- Sc$_{3}$Ga$_{2}$ (P4/mbm, #127): r²SCAN states at the Fermi level 0.67 per eV per atom
- La$_{2}$Pt$_{3}$Si (Pmm2, #25): r²SCAN states at the Fermi level 0.53 per eV per atom
- BaAg$_{2}$P$_{4}$ (Fddd, #70): r²SCAN states at the Fermi level 0.080 per eV per atom
- BiPdIn$_{2}$S$_{6}$ (P2$_{1}$/m, #11): r2SCAN+rVV10 states at the Fermi level 0.090 per eV per atom
- MoPd$_{6}$Sn (P4/mmm, #123): r²SCAN states at the Fermi level 0.55 per eV per atom
- AgMnSe$_{2}$ (P$\bar{3}$m1, #164): r²SCAN states at the Fermi level 0.34 per eV per atom
- SrIrV$_{2}$O$_{8}$ (P$\bar{3}$m1, #164): r²SCAN states at the Fermi level 0.32 per eV per atom
- PdPtZn (Cmmm, #65): r²SCAN states at the Fermi level 0.41 per eV per atom
- Cu3Au3Al2 (Pmmm): r²SCAN states at the Fermi level 0.27 per eV per atom
- TaNb$_{2}$W$_{5}$ (I4/mmm, #139): r²SCAN states at the Fermi level 0.42 per eV per atom
- Ba2UTiS6 (C2/m): r2SCAN+rVV10 states at the Fermi level 0.35 per eV per atom
- Zr2Ni3 (Cmce): r²SCAN states at the Fermi level 1.02 per eV per atom
- Ti4CSb2N (P-3m1): r²SCAN states at the Fermi level 0.49 per eV per atom
- Zr2S (Pnnm): r²SCAN states at the Fermi level 0.55 per eV per atom
- Ca$_{3}$Y$_{3}$MgSe$_{8}$ (R$\bar{3}$m, #166): r2SCAN+rVV10 states at the Fermi level 0.20 per eV per atom
- Ca3Ni3Ge (Cmcm): r²SCAN states at the Fermi level 0.73 per eV per atom
- K$_{4}$TlCe$_{3}$Se$_{8}$ (R$\bar{3}$m, #166): r2SCAN+rVV10 states at the Fermi level 1.01 per eV per atom
- Pt$_{3}$Ag (Cmmm, #65): r²SCAN states at the Fermi level 0.80 per eV per atom
- BaSrBiF$_{2}$ (I4mm, #107): r2SCAN+rVV10 states at the Fermi level 0.16 per eV per atom
- YNi4Sn (F-43m): r²SCAN states at the Fermi level 0.82 per eV per atom
- La$_{2}$Ni$_{4}$ZnSi$_{3}$ (P$\bar{4}$m2, #115): r²SCAN states at the Fermi level 0.55 per eV per atom
- Mn₄NiIrAl₂ (#115): r²SCAN states at the Fermi level 0.45 per eV per atom
- Y$_{6}$P$_{5}$Te (C2/m, #12): r²SCAN states at the Fermi level 0.17 per eV per atom
- Sc$_{3}$HfC$_{2}$Se$_{2}$ (P3m1, #156): r²SCAN states at the Fermi level 0.29 per eV per atom